DFT results

Q: What does r2SCAN shifted to the HSE06 gap give for the strontium technetium oxide Sr3Tc2O7 (I4/mmm)?
A: The refractive index at long wavelengths is 2.33, the electronic permittivity is 5.43, the refractive index at 589 nm is 2.50, the birefringence at long wavelengths is 0.117, the birefringence at 589 nm is 0.193 and the Abbe number is 8.6.

Task: estimate the r2SCAN shifted to the HSE06 gap with spin–orbit coupling result for bismuth orthovanadate (C2).
Answer: refractive index at long wavelengths 2.15, electronic permittivity 4.62, refractive index at 589 nm 2.22, birefringence at long wavelengths 0.216, birefringence at 589 nm 0.243 and Abbe number 21
When BiVO4 (phase not stated) is measured, the refractive index is 2.45 (at 670 nm, mean index).

Q: What does r2SCAN+rVV10 give for the rubidium sodium indium chloride RbNaInCl3 (P2_1/m)?
A: The formation energy is -1.74 eV per atom.

Task: estimate the r2SCAN+rVV10 result for the actinium platinum bromide AcPtBr (P-3m1).
Answer: mean Bader basin volume (Pt) 26.7 Å³, mean Bader basin volume (Ac) 25.3 Å³ and mean Bader basin volume (Br) 41.9 Å³

Task: estimate the r2SCAN meta-GGA result for intermetallic Mg3ZrRh3 (Cmmm).
Answer: resistivity times mean free path along worst axis 24.5 ×10⁻¹⁶ Ω m²

Task: estimate the r2SCAN meta-GGA result for intermetallic La12YAl3 (P4/mmm).
Answer: field gradient Vzz (Y) -4.35 ×10²¹ V/m² and field gradient's asymmetry (Y) 0.00

Task: estimate the r2SCAN meta-GGA result for the copper cadmium fluoride CuCdF6 (R-3).
Answer: nearest neighbours (Cu–F) 1.83 Å and nearest neighbours (Cd–F) 2.20 Å

Q: What does r2SCAN meta-GGA give for CrRh3Pt2 (Cmmm)?
A: The resistivity times mean free path along worst axis is 14.1 ×10⁻¹⁶ Ω m².

Task: estimate the r2SCAN meta-GGA result for intermetallic La3Cu2Ag (P-3m1).
Answer: resistivity times mean free path along worst axis 15.0 ×10⁻¹⁶ Ω m²

Task: estimate the r2SCAN meta-GGA result for intermetallic La5Pb4 (Pnma).
Answer: volume 34.8 Å³ per atom

Task: estimate the r2SCAN meta-GGA result for intermetallic LaPtCuGa5 (Imm2).
Answer: mean Bader basin volume (La) 22.6 Å³, mean Bader basin volume (Pt) 23.6 Å³, mean Bader basin volume (Cu) 15.5 Å³ and mean Bader basin volume (Ga) 16.6 Å³

Q: What does r2SCAN meta-GGA give for intermetallic Pd3Zn3Al2 (P-62m)?
A: The interband ε2 (0.5 eV) is 34, the interband ε2 (0.75 eV) is 33, the interband ε2 (1 eV) is 23, the interband ε2 (1.25 eV) is 25, the interband ε2 (1.5 eV) is 27 and the interband ε2 (2 eV) is 17.